{"compound": "GeSb₄S₇", "space_group": "P2₁/m", "method": "r2SCAN and r2SCAN+rVV10", "electronic permittivity": 11.0, "ionic permittivity": 38.7, "refractive index": 3.32, "birefringence": 0.866, "reflectance below the gap": 0.288, "electronic polarisability [Å³ per formula unit]": 53.6}
{"compound": "Y₃TaO₇", "space_group": "C222₁", "method": "r2SCAN", "largest Pockels coefficient [pm/V]": 0.72, "largest n3r [pm/V]": 6.09, "largest n3r over the permittivity along the field [pm/V]": 0.26}